Crystal, Case, Theory, Remark, "Height of the monolayer's topmost atom above that of the uncoated surface, excluding hydrogen atoms [Å]"
bare rutile SnO2(110), "ordered monolayer of the carboxylic acid C7HF5O2 (R-COOH → RCOO* + H*, R = pentafluorophenyl, H* on a surface anion), 1.86 molecules per nm², 2 per cell", rev-vdW-DF2, this kind of calculation missed its lab check; sensitive to the slab's thickness, 5.5
clean (110) facet of RuO2, "ordered monolayer of the phosphonic acid C8H19O3P (R-PO(OH)2 → RPO3H* + H*, R = octyl, H* on a surface anion), molecular coverage 5.1 nm⁻², 2 per periodic cell", rev-vdW-DF2, "this kind of calculation missed its lab check; r2SCAN+rVV10's magnetism here may be an artefact; not every molecule is bonded to the surface; protons moved, so the layer isn't quite the equation's product; without spin, though the layer may be magnetic", 12.0
adsorbate-free Pd(111) surface, "ordered monolayer of the carboxylic acid C19H38O2 (R-COOH → RCOO* + ½ H2, R = octadecyl), molecular coverage 4.36 nm⁻², 2 per periodic cell", rev-vdW-DF2, this kind of calculation missed its lab check; r2SCAN+rVV10's magnetism here may be an artefact, 20.1
adsorbate-free Ru(0001) surface, "ordered monolayer of the phosphonic acid C18H39O3P (R-PO(OH)2 → RPO3H* + ½ H2, R = octadecyl), molecular coverage 3.17 nm⁻², 1 per periodic cell", rev-vdW-DF2, this kind of calculation missed its lab check, 15.7
"bare WC(0001), ending in W", "ordered monolayer of the phosphonic acid C6H7O3P (R-PO(OH)2 → RPO3H* + ½ H2, R = phenyl), molecular coverage 3.42 nm⁻², 1 per periodic cell", rev-vdW-DF2, this kind of calculation missed its lab check, 7.3
adsorbate-free Al(111) surface, "ordered monolayer of the amine C12H27N (R-NH2 → RNH2*, R = dodecyl), molecular coverage 4.15 nm⁻², 2 per periodic cell", rev-vdW-DF2, this kind of calculation missed its lab check, 12.7
bare Cu(100), "ordered monolayer of the thiol C11H25NS (R-SH → RS* + ½ H2, R = 11-aminoundecyl), 3.94 molecules per nm², 1 per cell", rev-vdW-DF2, this kind of calculation missed its lab check; without the metal adatoms that real thiolates bind, 11.9
unpassivated (110) face of rutile-structured TiO2, "ordered monolayer of the sulfonic acid C18H38O3S (R-SO3H → RSO3* + H*, R = octadecyl, H* on a surface anion), molecular coverage 3.49 nm⁻², 2 per periodic cell", rev-vdW-DF2, this kind of calculation missed its lab check; sensitive to the slab's thickness, 16.8